First-principles data

C₂₀H₂₀Cl₂N₄PtS₄ [P1̄] | r2SCAN+rVV10 | bulk modulus 12 GPa